Calculated properties

formula  system  functional  remark  result
H–Si(100)(2×1) with one Si–H bond per dimer atom  surface Si atom (bonded to H and 3 Si, and to Co of the adsorbate; 0.1 Å below the adsorbate-free surface's top heavy atom) beside the adsorbed product of the step Si-H* + CoCp(CO)2 → Si-Co(CO)2* + CpH, adsorbate coverage of 0.85 per nm²  PBEsol ΔSCF on r2SCAN+rVV10 geometries  its lab check passed, but had no case like this; the product may have lower forms  Si 2p3/2 BE (vs. E_vac of the adsorbate-free surface, one-point calibration to experiment) 104.43 eV; ΔBE(Si 2p3/2) vs. the substrate peak 0.44 eV
bare Co(0001)  Si atom (in SiH2; bonded to 2 H, and to 3 Co of the surface) of the adsorbed product of the step SiH2Cl* → SiH2* + Cl* (earlier: SiH2Cl2 dissociates at its bond to Cl), coverage 1.19 per nm²  r2SCAN ΔSCF on r2SCAN+rVV10 geometries  its lab check passed, but had no case like this; the product may have lower forms  Si 2p3/2 core-level binding energy (CLBE, Fermi-level reference, aligned to one measured peak) 99.14 eV
pristine β-Si3N4(10-10)  surface Si atom (bonded to 3 N, and to N of the adsorbate; 0.4 Å above the adsorbate-free surface's top heavy atom) beside intact adsorbed SiMe3(NMe2), adsorbate coverage of 0.76 per nm²  r2SCAN ΔSCF on r2SCAN+rVV10 geometries  its lab check passed, but had no case like this; a bond of the surface opens  Si 2p3/2 BE (vs. E_vac of the adsorbate-free surface, one-point calibration to experiment) 107.88 eV; ΔBE(Si 2p3/2) vs. the substrate peak 0.49 eV; Si 2p3/2 XPS shift due to initial-state effects, measured from the substrate's own peak 0.43 eV; final-state contribution to the Si 2p3/2 core-level shift relative to the substrate peak 0.06 eV
Cl:Si0.5Ge0.5(100)-(2×1) with both atoms of every dimer singly Cl-terminated  surface Si atom (bonded to Cl and Ge, and to F and Cl of the adsorbate; 0.1 Å above the adsorbate-free surface's top heavy atom) beside reacted ClF3 (split into Cl (on Si) and 3 × F (on Si)), adsorbate coverage of 0.82 per nm²  HSE06 ΔSCF on r2SCAN+rVV10 geometries  one random arrangement of the alloy; other products may be lower  Si 2p3/2 BE (vs. E_vac of the adsorbate-free surface, one-point calibration to experiment) 108.26 eV; ΔBE(Si 2p3/2) vs. the substrate peak 2.83 eV